DFT results

Compound & Space group & System & Method & Result \\
\hline
hexagonal La2NiSb2 & P63/mmc, hexagonal & - & DFT (PBEsol) & bulk modulus B_0 76 GPa \\
ferberite (FeWO4) & - & - & hybrid DFT (HSE06) & calculated bandgap energy 2.36 eV \\
CdGeP2 chalcopyrite & - & - & HSE06 with spin-orbit coupling where it matters, at 300 K & valence-band DOS effective mass m_d* from HSE06 0.34 m₀ \\
rhombohedral In6SnBr8 & R-3, rhombohedral & start: HSE06 & G0W0@HSE06 (with r2SCAN's spin-orbit coupling added) & min. E_g^dir (G0W0+SOC, HSE06 start) 3.63 eV; E_g^dir − E_g (HSE06+G0W0, with SOC) 0.03 eV \\